Computed values

* Rh3Pt2Ga3 (space group Immm): r²SCAN EFG Vzz (Pt) 8.37 ×10²¹ V/m², asymmetry parameter of the electric field gradient at Pt 0.97
* BaAu2Se2 (space group I41/amd): r²SCAN+rVV10 EFG Vzz (Au) -44.6 ×10²¹ V/m², asymmetry parameter of the electric field gradient at Au 0.26
* Tl2Hg2NiCl8 (space group C2/m): r²SCAN+U+rVV10 average Bader volume per Tl atom 28.4 Å^3, average Bader volume per Hg atom 22.8 Å^3, average Bader volume per Ni atom 10.9 Å^3, average Bader volume per Cl atom 27.7 Å^3
* argyrodite-type Ag7AsS6, geometry: r2SCAN: G₀W₀@PBE calculated smallest direct band-gap energy Eg,dir 1.45 eV
* YVF6 (space group Fm-3m): r²SCAN+U Weiss temperature -1.6 K
* Ca4SiN4 (space group P21/c), conduction electrons: HSE06+SOC thermopower at 900 K for a doping level of 1e+21 cm⁻³ -45 μV K⁻¹
* BaP4Te2 (space group Pnma): r²SCAN+SOC (remark: The undoped crystal's own electrons and holes change the coefficient by 10 μV/K or more up to 10¹⁸ per cm³ at 900 K, and the second set's often at heavier doping and lower temperature too. Those values hang on the gap, and on giving electrons and holes the same relaxation time. r2SCAN usually makes a gap too narrow. HSE06 gives these bands a gap of 1.64 eV) undoped Seebeck coefficient at 600 K -243 μV K⁻¹
* Ba8RhAu2Sb (space group P2/m), Au-197 Moessbauer spectrometry: r²SCAN Au quadrupole splitting 0.85 mm/s, EFG Vzz (Au) 7.11 ×10²¹ V/m², asymmetry parameter of the electric field gradient at Au 0.88
* low-temperature La2WO6, W-site Co, 4a site (0.05, 0.73, 0.82), most favorable growth conditions for the defect: r²SCAN with HSE06 band edges (remark: further charges may be stable) midgap formation energy 1.08 eV
* CsAuCl4 (space group C2/c): r²SCAN+rVV10 EFG Vzz (Au) -2.78 ×10²¹ V/m², asymmetry parameter of the electric field gradient at Au 0.71
* MnNi2Au (space group P4/mmm): r²SCAN EFG Vzz (Au) 1.39 ×10²¹ V/m², asymmetry parameter of the electric field gradient at Au 0.00, Au quadrupolar coupling constant CQ (absolute value) 18.4 MHz, frequency of the uppermost Au NQR line 9.22 MHz
* EuNiIn2 (space group Cmcm): r²SCAN+U Curie point 63 K, T_MFA 81 K, Weiss temperature 81 K, spin wave (SW) bandwidth WSW 9.5 meV